AM05 gives a (10-10) slab of rubidium iron molybdate (#147) (4.9 Å film) (remark: not the ground state; doubtful: it includes the strain energy of another functional's geometry) a surface energy σ of 0.36 J m-2.
DFT-PBEsol gives a (100) slab of CaRhSb2 (#129) (4.3 Å film) (remark: doubtful) a N(E) within ~0.2 eV of E_F of 0.843 states/eV per atom.
DFT-r2SCAN gives RuPt2Ni2Al5 (#99) a lattice parameter along the a axis of 3.002 Å, a c lattice constant of 14.56 Å, a mass per unit volume of 9.410 g/cc, a mean distance to the closest neighbouring atom of 2.542 Å and a shortest interatomic distance of 2.505 Å.
DFT-HSE06 predicts that Fe2AsPSe2 (P21) has an average distance between P and its 4 nearest neighbours of 2.341 Å and an average distance between As and its 4 nearest neighbours of 2.376 Å.
PET-MAD-S 1.6 (machine-learned potential) predicts that the (110) surface of Cs2SiH6 (Fm-3m) (11.8 Å film) has a surface energy σ of 0.18 J m-2.
DFT-HSE06 predicts that Cs substituting for Ba (7-fold site) in Ba3VO6 (Cmc21) (16.7% Cs) (remark: doubtful: the cells may differ in a second way, such as a distortion that only some of them made, so their differences needn't come from the stated change) has a M_tot per cell of 1 μ_B.
DFT-PBEsol gives a (010) slab of Li5NBr2 (#71) (6.0 Å film) a valence band maximum below the vacuum level of 4.28 eV.
DFT-r2SCAN predicts that a F_i^× center in Sn3Ge12Si (#156) (48-atom cell, from the pure elements) has a formation energy E_f of -2.56 eV.
DFT-PBEsol gives Ta substituting for Hf in HfVMn4 (F-43m) (1 in 4) (remark: doubtful) a M_tot per cell of 4.939 μ_B and a maximum local spin moment of 0.347 μ_B.
r2SCAN+SOC predicts that TiNiSi-type TiPtGe has a N(E) within ~0.4 eV of E_F of 0.413 states/eV per atom.
PET-OMat-S (machine-learned potential) gives Na3AgAu2C6 (#12) a transverse wave speed c_T in a polycrystalline solid of 2.158 km s⁻¹ and a Θ_D (elastic) of 268.9 K.
DFT (LDA) predicts that a P_S center (site 2 of 6) in Hf5S6Te4 (#156) (1 in 18) (remark: doubtful: the average over energy may be far from the value at the Fermi level itself, and can even change the other way) has a N(E) within ~0.4 eV of E_F of 0.261 states/eV per atom.
DFT-r2SCAN gives YScRhPd (Imm2) a N(E) within ~0.4 eV of E_F of 0.536 states/eV per atom, a G_Hill of 33.00 GPa, a polycrystalline Young's modulus (Hill) of 90.53 GPa, an energy relative to the composition-weighted average of Sc2RhPd and Y2RhPd in their Fm-3m forms of 35.94 meV/atom, a Poisson's ratio (Voigt–Reuss–Hill average) of 0.372 and a v_L (polycrystal) of 4.638 km s⁻¹.
DFT-PBEsol gives K3Na3Bi2 (#156) (remark: without LO-TO splitting) a highest Γ-point phonon frequency of 154 cm-1.
N12 predicts that a Pb_Sb center in InSbTe2 (#123) (1 in 8) (remark: doubtful: it includes the strain energy of another functional's geometry) has a substitution energy E_sub of -0.28 eV.
DFT-HSE06 gives Ca3Zn4 (#71) a bulk modulus K of 34 GPa.
DFT-HSE06 gives the (11-20) surface of Sc4GaC2Bi (P-6m2) (8.4 Å film) a work function of 2.74 eV.
DFT-HSE06 gives a (100) slab of MgCd4S5 (#119) (6.2 Å film) a valence band maximum below the vacuum level of 6.44 eV.
DFT-r2SCAN gives a Ni_i^× center in NiNbGe2 (#129) (32-atom cell) (remark: doubtful) a M_tot per cell of 4.407 μ_B.
DFT-r2SCAN gives a V_N^× center (next to 2 Co) in Ca2CoCuN2 (#47) (24-atom cell) a mean outward NN displacement Δr around the defect of -0.067 Å and a maximum host-atom displacement of 0.068 Å.
DFT-r2SCAN gives Bi substituting for Pb in MgPbSn2Te4 (P2/m) (1 in 4) (remark: doubtful) a M_tot per cell of 0.349 μ_B and a maximum local spin moment of 0.135 μ_B.
WC gives CdBe2HgTe4 (I-42m) a hole effective mass (harmonic mean over directions) of 0.192 m0.
PBEsol+DMFT gives RbVSe2 (#70) a largest persistent d-electron local moment in the paramagnet of 0.984 μ_B and a largest instantaneous d-shell moment m_inst of 1.963 μ_B.
DFT-r2SCAN gives a (100) slab of TiV6Mn2 (#12) (13.2 Å film) a surface energy σ of 3.33 J m-2.